Computed values

[PW91] Cd2Zn2SnGeO8 in Pmm2, no. 25 (remark: doubtful): hole effective mass (harmonic mean over directions) = 2.699 mₑ
[PBEsol] Ga2AlP2As in Cm, no. 8: hole effective mass (harmonic mean over directions) = 0.215 mₑ, G_Hill = 47.42 GPa, polycrystalline Young's modulus (Hill) = 118.9 GPa